[rev-vdW-DF2] Ni(CH3N(CH2)CH2CH2N(CH3)CH3)Cl2(ad) → NiCl2(ad) + CH3N(CH2)CH2CH2N(CH3)CH3(ad) on NiAl(110) (Al/Ni termination): length of the breaking Ni-N bond in the transition state = 3.82 Å, Bader charge on the adsorbate in the transition state (net) = -1.44 e, zero-point energy correction to the forward activation energy = -0.01 eV